At the r2SCAN+U+rVV10 level, vanadium(IV) fluoride (#14) (300 K) shows a frequency below which heat is carried in 100 nm grains (50%) of 92 cm-1 and a frequency below which heat is carried in 100 nm grains (90%) of 431 cm-1.
According to r2SCAN+rVV10, AgCd2InSe4 (I-42m) (at 300 K) has a frequency below which heat is carried in 100 nm grains (50%) of 32 cm-1 and a frequency below which heat is carried in 100 nm grains (90%) of 96 cm-1.
At the r2SCAN+rVV10 level, Ca4P2Te (#122) (300 K) shows a frequency below which heat is carried in 100 nm grains (50%) of 60 cm-1 and a frequency below which heat is carried in 100 nm grains (90%) of 200 cm-1.
According to r2SCAN+U, La2FeSbO7 (#74) (300 K) has a frequency below which heat is carried in 100 nm grains (50%) of 72 cm-1 and a frequency below which heat is carried in 100 nm grains (90%) of 275 cm-1.
At the DFT-r2SCAN level, yttrium oxysulphate (#15) (600 K) shows a frequency below which heat is carried in 100 nm grains (50%) of 101 cm-1 and a frequency below which heat is carried in 100 nm grains (90%) of 491 cm-1.
At the DFT-r2SCAN level, EuBi2O4I (#123) (300 K) shows a frequency below which heat is carried in 100 nm grains (50%) of 74 cm-1 and a frequency below which heat is carried in 100 nm grains (90%) of 304 cm-1.
According to r2SCAN+rVV10, K2VAs2 (Ibam) (at 600 K) has a frequency below which heat is carried in 100 nm grains (50%) of 50 cm-1 and a frequency below which heat is carried in 100 nm grains (90%) of 274 cm-1.
According to r2SCAN+rVV10, Ba2ZnSi2S7 (C2/c) (at 300 K) has a frequency below which heat is carried in 100 nm grains (50%) of 39 cm-1 and a frequency below which heat is carried in 100 nm grains (90%) of 124 cm-1.
According to DFT-r2SCAN, δ′-strontium metasilicate (300 K) has a frequency below which heat is carried in 100 nm grains (50%) of 60 cm-1 and a frequency below which heat is carried in 100 nm grains (90%) of 179 cm-1.
According to DFT-r2SCAN, monoclinic NaSbS2 (C2/c) (at 300 K) has a frequency below which heat is carried in 100 nm grains (50%) of 44 cm-1 and a frequency below which heat is carried in 100 nm grains (90%) of 193 cm-1.
According to DFT-r2SCAN, Hf2FePtSb2 (#122) (600 K) has a frequency below which heat is carried in 100 nm grains (50%) of 64 cm-1 and a frequency below which heat is carried in 100 nm grains (90%) of 137 cm-1.
According to r2SCAN+U, α-VO(TeO3) (300 K) has a frequency below which heat is carried in 100 nm grains (50%) of 74 cm-1 and a frequency below which heat is carried in 100 nm grains (90%) of 240 cm-1.
According to DFT-r2SCAN, SrAs2O6 (P63/mcm) (at 300 K) has a frequency below which heat is carried in 100 nm grains (50%) of 111 cm-1 and a frequency below which heat is carried in 100 nm grains (90%) of 362 cm-1.
According to DFT-r2SCAN, Cu2MgO4 (#88) (300 K) has a frequency below which heat is carried in 100 nm grains (50%) of 97 cm-1 and a frequency below which heat is carried in 100 nm grains (90%) of 304 cm-1.
At the DFT-r2SCAN level, BeCdSn2P4 (#82) (300 K) shows a frequency below which heat is carried in 100 nm grains (50%) of 63 cm-1 and a frequency below which heat is carried in 100 nm grains (90%) of 117 cm-1.
According to DFT-r2SCAN, Sr3AlHO4 (#140) (300 K) has a frequency below which heat is carried in 100 nm grains (50%) of 115 cm-1 and a frequency below which heat is carried in 100 nm grains (90%) of 414 cm-1.
At the r2SCAN+rVV10 level, Ba2GaBiO (#11) (300 K) shows a frequency below which heat is carried in 100 nm grains (50%) of 40 cm-1 and a frequency below which heat is carried in 100 nm grains (90%) of 90 cm-1.
At the r2SCAN+U level, NiCrO(PO4) (#15) (300 K) shows a frequency below which heat is carried in 100 nm grains (50%) of 128 cm-1 and a frequency below which heat is carried in 100 nm grains (90%) of 267 cm-1.
At the DFT-r2SCAN level, berlinite-type boron orthophosphate (300 K) shows a frequency below which heat is carried in 100 nm grains (50%) of 143 cm-1 and a frequency below which heat is carried in 100 nm grains (90%) of 356 cm-1.
According to r2SCAN+U, GaVF6 (#148) (300 K) has a frequency below which heat is carried in 100 nm grains (50%) of 95 cm-1 and a frequency below which heat is carried in 100 nm grains (90%) of 308 cm-1.
At the DFT-r2SCAN level, MgZnO2 (#122) (600 K) shows a frequency below which heat is carried in 100 nm grains (50%) of 95 cm-1 and a frequency below which heat is carried in 100 nm grains (90%) of 238 cm-1.
According to r2SCAN+rVV10, K2SnAs2S6 (P-3) (at 300 K) has a frequency below which heat is carried in 100 nm grains (50%) of 46 cm-1 and a frequency below which heat is carried in 100 nm grains (90%) of 123 cm-1.
According to r2SCAN+U, Ba4CoNbO8 (#65) (300 K) has a frequency below which heat is carried in 100 nm grains (50%) of 61 cm-1 and a frequency below which heat is carried in 100 nm grains (90%) of 243 cm-1.
According to r2SCAN+rVV10, Ba3GdInS6 (#167) (300 K) has a frequency below which heat is carried in 100 nm grains (50%) of 46 cm-1 and a frequency below which heat is carried in 100 nm grains (90%) of 149 cm-1.